DFT results

compound	symmetry	method	result
AcP10Si7	P1, no. 1	r2SCAN meta-GGA	occupation n_6d per Ac atom 1.8; mean energy of the filled actinium 6d states measured from the Fermi level -4.30 eV; occupation n_5f per Ac atom 0.4; mean energy of the filled actinium 5f states measured from the Fermi level -3.74 eV; occupation n_3p per Si atom 2.5; occupation n_3p per P atom 3.7
Ca2Cu3O5	Immm, no. 71	r²SCAN+U	occupation n_3d per Cu atom 9.2; VBM-referenced center of mass of the occupied Cu 3d partial DOS -3.86 eV; occupation n_2p per O atom 5.3; VBM-referenced center of mass of the occupied O 2p partial DOS -2.79 eV
SrNb2O6	P21/c	r2SCAN meta-GGA	occupation n_4d per Nb atom 2.5; VBM-referenced center of mass of the occupied Nb 4d partial DOS -3.29 eV; occupation n_2p per O atom 4.9; VBM-referenced center of mass of the occupied O 2p partial DOS -1.90 eV
Cr2NiTe4	Fd-3m, no. 227	r2SCAN meta-GGA	occupation n_5p per Te atom 4.4; mean energy of the filled tellurium 5p states measured from the Fermi level -2.90 eV
CaNiGa3Ge	I4mm	r2SCAN meta-GGA	occupation n_3d per Ni atom 8.9; mean energy of the filled nickel 3d states measured from the Fermi level -2.37 eV; occupation n_4s per Ga atom 1.2; mean energy of the filled gallium 4s states measured from the Fermi level -6.44 eV; occupation n_4p per Ga atom 2.2; mean energy of the filled gallium 4p states measured from the Fermi level -3.70 eV
Ca3MgSn12	P4/mmm, no. 123	r2SCAN meta-GGA	occupation n_5s per Sn atom 1.7; mean energy of the filled tin 5s states measured from the Fermi level -6.85 eV; occupation n_5p per Sn atom 2.7; mean energy of the filled tin 5p states measured from the Fermi level -3.00 eV
BaSrPd4	F-43m	r2SCAN meta-GGA	occupation n_5p per Ba atom 5.9; mean energy of the filled barium 5p states measured from the Fermi level -13.91 eV; occupation n_4d per Pd atom 9.5; mean energy of the filled palladium 4d states measured from the Fermi level -2.80 eV
AgNiTe	P4/nmm, no. 129	r2SCAN meta-GGA	occupation n_4d per Ag atom 9.8; mean energy of the filled silver 4d states measured from the Fermi level -4.83 eV; occupation n_3d per Ni atom 9.0; mean energy of the filled nickel 3d states measured from the Fermi level -1.58 eV; occupation n_5s per Te atom 1.8; mean energy of the filled tellurium 5s states measured from the Fermi level -12.49 eV
zirconium(IV) sulfide	R-3m, no. 166	r²SCAN+rVV10	occupation n_4d per Zr atom 2.6; occupation n_3p per S atom 4.6; VBM-referenced center of mass of the occupied S 3p partial DOS -2.29 eV
Cl3CsInK	C2/m, no. 12	r²SCAN+rVV10	occupation n_5p per In atom 1.1; occupation n_3p per Cl atom 5.7; VBM-referenced center of mass of the occupied Cl 3p partial DOS -2.98 eV
GaRu2	I4/mmm, no. 139	r2SCAN meta-GGA	occupation n_4d per Ru atom 7.2; mean energy of the filled ruthenium 4d states measured from the Fermi level -3.16 eV; occupation n_4s per Ga atom 1.0; mean energy of the filled gallium 4s states measured from the Fermi level -7.58 eV; occupation n_4p per Ga atom 2.2; mean energy of the filled gallium 4p states measured from the Fermi level -4.37 eV
CaF4RbTl	I4mm, no. 107	r2SCAN meta-GGA	occupation n_4p per Rb atom 6.0; VBM-referenced center of mass of the occupied Rb 4p partial DOS -8.10 eV; occupation n_6s per Tl atom 1.9; VBM-referenced center of mass of the occupied Tl 6s partial DOS -2.26 eV; occupation n_6p per Tl atom 0.4; VBM-referenced center of mass of the occupied Tl 6p partial DOS -2.10 eV
FeGe2IrY	I-4m2, no. 119	r2SCAN meta-GGA	occupation n_4d per Y atom 2.1; mean energy of the filled yttrium 4d states measured from the Fermi level -2.93 eV; occupation n_3d per Fe atom 6.8; mean energy of the filled iron 3d states measured from the Fermi level -2.69 eV; occupation n_5d per Ir atom 8.1; mean energy of the filled iridium 5d states measured from the Fermi level -3.39 eV
Cs2DyLuS4	P-3m1, no. 164	r²SCAN+rVV10	occupation n_5p per Cs atom 5.9; VBM-referenced center of mass of the occupied Cs 5p partial DOS -8.07 eV; occupation n_5d per Dy atom 1.8; occupation n_5d per Lu atom 1.8; occupation n_4f per Lu atom 14; VBM-referenced center of mass of the occupied Lu 4f partial DOS -3.56 eV
LaMg9Ni3	C2/m, no. 12	r2SCAN meta-GGA	occupation n_5d per La atom 3.2; mean energy of the filled lanthanum 5d states measured from the Fermi level -1.44 eV; occupation n_4f per La atom 0.1; mean energy of the filled lanthanum 4f states measured from the Fermi level -1.16 eV; occupation n_3d per Ni atom 9.1; mean energy of the filled nickel 3d states measured from the Fermi level -1.37 eV
BrInSb2Se4	C2/m, no. 12	r²SCAN+rVV10	occupation n_5s per In atom 1.0; VBM-referenced center of mass of the occupied In 5s partial DOS -5.81 eV; occupation n_5p per In atom 1.6; occupation n_5s per Sb atom 1.9; VBM-referenced center of mass of the occupied Sb 5s partial DOS -8.21 eV; occupation n_5p per Sb atom 2.5
GeMnOSe	P4/nmm, no. 129	r²SCAN+rVV10	occupation n_2p per O atom 5.0; VBM-referenced center of mass of the occupied O 2p partial DOS -4.83 eV; occupation n_4p per Se atom 4.8; VBM-referenced center of mass of the occupied Se 4p partial DOS -3.03 eV
Ba4In3	C2/c, no. 15	r2SCAN meta-GGA	occupation n_5p per Ba atom 6.0; mean energy of the filled barium 5p states measured from the Fermi level -14.42 eV; occupation n_5s per In atom 1.5; mean energy of the filled indium 5s states measured from the Fermi level -5.08 eV; occupation n_5p per In atom 2.9; mean energy of the filled indium 5p states measured from the Fermi level -1.26 eV
Ag5Al	P2/m, no. 10	r2SCAN meta-GGA	occupation n_4d per Ag atom 9.8; mean energy of the filled silver 4d states measured from the Fermi level -5.05 eV; occupation n_3p per Al atom 2.6; mean energy of the filled aluminum 3p states measured from the Fermi level -3.61 eV
CNTa6	P-31c, no. 163	r2SCAN meta-GGA	occupation n_5d per Ta atom 3.8; mean energy of the filled tantalum 5d states measured from the Fermi level -2.53 eV; occupation n_2p per C atom 3.3; mean energy of the filled carbon 2p states measured from the Fermi level -4.77 eV; occupation n_2p per N atom 4.0; mean energy of the filled nitrogen 2p states measured from the Fermi level -6.54 eV
AsNThZn	R-3m, no. 166	r2SCAN meta-GGA	occupation n_6d per Th atom 1.8; VBM-referenced center of mass of the occupied Th 6d partial DOS -3.25 eV; occupation n_5f per Th atom 0.6; VBM-referenced center of mass of the occupied Th 5f partial DOS -2.10 eV; occupation n_3d per Zn atom 10; VBM-referenced center of mass of the occupied Zn 3d partial DOS -7.30 eV
AgF2	I4/mcm	r2SCAN meta-GGA	occupation n_4d per Ag atom 9.4; VBM-referenced center of mass of the occupied Ag 4d partial DOS -2.34 eV; occupation n_2p per F atom 5.6; VBM-referenced center of mass of the occupied F 2p partial DOS -3.85 eV
BNaO14S4	P21/c, no. 14	r2SCAN meta-GGA	occupation n_2p per B atom 1.1; VBM-referenced center of mass of the occupied B 2p partial DOS -7.41 eV; occupation n_3p per S atom 1.4; VBM-referenced center of mass of the occupied S 3p partial DOS -6.43 eV; occupation n_2p per O atom 4.8; VBM-referenced center of mass of the occupied O 2p partial DOS -2.84 eV
ISe3TeW	P-1, no. 2	r²SCAN+rVV10	occupation n_5d per W atom 5.0; occupation n_5s per Te atom 1.9; VBM-referenced center of mass of the occupied Te 5s partial DOS -11.02 eV; occupation n_5p per Te atom 3.8; VBM-referenced center of mass of the occupied Te 5p partial DOS -3.12 eV; occupation n_4p per Se atom 4.1
GeN2SiTi4	P-6m2, no. 187	r2SCAN meta-GGA	occupation n_3p per Si atom 2.9; mean energy of the filled silicon 3p states measured from the Fermi level -3.78 eV; occupation n_2p per N atom 4.1; mean energy of the filled nitrogen 2p states measured from the Fermi level -5.76 eV
Ni5PdTe8	F-43m, no. 216	r2SCAN meta-GGA	occupation n_3d per Ni atom 8.8; mean energy of the filled nickel 3d states measured from the Fermi level -2.44 eV; occupation n_4d per Pd atom 9.3; mean energy of the filled palladium 4d states measured from the Fermi level -3.33 eV; occupation n_5s per Te atom 1.9; mean energy of the filled tellurium 5s states measured from the Fermi level -12.02 eV
AlCuFeO4	P21, no. 4	r²SCAN+U	occupation n_3d per Cu atom 9.2; VBM-referenced center of mass of the occupied Cu 3d partial DOS -3.42 eV; occupation n_3d per Fe atom 5.7; VBM-referenced center of mass of the occupied Fe 3d partial DOS -5.77 eV; occupation n_3p per Al atom 0.6; VBM-referenced center of mass of the occupied Al 3p partial DOS -4.72 eV
CaTaSbO6	P-31c	r2SCAN meta-GGA	occupation n_5d per Ta atom 2.3; VBM-referenced center of mass of the occupied Ta 5d partial DOS -3.20 eV; occupation n_5s per Sb atom 0.7; VBM-referenced center of mass of the occupied Sb 5s partial DOS -7.20 eV; occupation n_5p per Sb atom 1.0; VBM-referenced center of mass of the occupied Sb 5p partial DOS -4.15 eV
C20H22F4I2N4O2	P-1, no. 2	r²SCAN+rVV10	occupation n_2p per C atom 2.7; VBM-referenced center of mass of the occupied C 2p partial DOS -5.08 eV; occupation n_1s per H atom 0.7; VBM-referenced center of mass of the occupied H 1s partial DOS -5.48 eV; occupation n_2p per O atom 4.7; VBM-referenced center of mass of the occupied O 2p partial DOS -2.94 eV
Rb2PbSi2O7	C2/c	r2SCAN meta-GGA	occupation n_4p per Rb atom 6.0; VBM-referenced center of mass of the occupied Rb 4p partial DOS -8.54 eV; occupation n_6s per Pb atom 0.8; VBM-referenced center of mass of the occupied Pb 6s partial DOS -7.59 eV; occupation n_6p per Pb atom 0.9; VBM-referenced center of mass of the occupied Pb 6p partial DOS -4.13 eV
C2Ga2Mn3Mo	P3m1, no. 156	r2SCAN meta-GGA	occupation n_4p per Ga atom 2.3; mean energy of the filled gallium 4p states measured from the Fermi level -3.96 eV; occupation n_2p per C atom 3.3; mean energy of the filled carbon 2p states measured from the Fermi level -5.54 eV
CoPtSb6	C2/m	r²SCAN+rVV10	occupation n_3d per Co atom 8.0; mean energy of the filled cobalt 3d states measured from the Fermi level -2.37 eV; occupation n_5d per Pt atom 8.9; mean energy of the filled platinum 5d states measured from the Fermi level -4.74 eV; occupation n_5s per Sb atom 1.7; mean energy of the filled antimony 5s states measured from the Fermi level -9.97 eV